{"compound": "Zn2VO4", "space_group": "Imma", "method": "r2SCAN+U", "largest site-resolved magnetic moment [μ_B]": 0.80, "net magnetization [T]": 0.00, "energy change from FM to the most stable non-FM ordering [meV per magnetic atom]": -7}
{"compound": "U2NiC2", "space_group": "I4/mmm", "method": "r2SCAN", "largest site-resolved magnetic moment [μ_B]": 1.09, "net magnetization [T]": 0.00, "spin polarization ratio at the Fermi energy (absolute value) [%]": 0.00, "energy change from FM to the most stable non-FM ordering [meV per magnetic atom]": -6}
{"compound": "Rb2TaNiSe4", "space_group": "Fddd", "method": "r2SCANh", "remark": "the magnetic order is undecided", "largest site-resolved magnetic moment [μ_B]": 0.95, "net magnetization [T]": 0.05, "energy change from FM to the most stable non-FM ordering [meV per magnetic atom]": 0.0}
{"compound": "Fe3Pd5", "space_group": "Cmmm", "method": "r2SCAN", "largest site-resolved magnetic moment [μ_B]": 3.43, "net magnetization [T]": 1.20, "spin polarization ratio at the Fermi energy (absolute value) [%]": 56, "energy change from FM to the most stable non-FM ordering [meV per magnetic atom]": 25}
{"compound": "Mn2RhGe3", "space_group": "Cmmm", "method": "r2SCAN", "largest site-resolved magnetic moment [μ_B]": 2.86, "net magnetization [T]": 0.00, "spin polarization ratio at the Fermi energy (absolute value) [%]": 0.00, "energy change from FM to the most stable non-FM ordering [meV per magnetic atom]": -68}
{"compound": "ZnNiTe3O8", "space_group": "C2", "method": "HSE06", "largest site-resolved magnetic moment [μ_B]": 1.72, "net magnetization [T]": 0.00, "energy change from FM to the most stable non-FM ordering [meV per magnetic atom]": -4}
{"compound": "hexagonal perovskite Ba3MgIr2O9", "method": "r2SCAN", "largest site-resolved magnetic moment [μ_B]": 0.73, "net magnetization [T]": 0.00, "spin polarization ratio at the Fermi energy (absolute value) [%]": 0.00, "energy change from FM to the most stable non-FM ordering [meV per magnetic atom]": -6.7}
{"compound": "Nd8Cr7RhO24", "space_group": "P-1", "method": "r2SCAN+U", "remark": "4f moments left out", "largest site-resolved magnetic moment [μ_B]": 2.39, "net magnetization [T]": 0.08, "energy change from FM to the most stable non-FM ordering [meV per magnetic atom]": -36}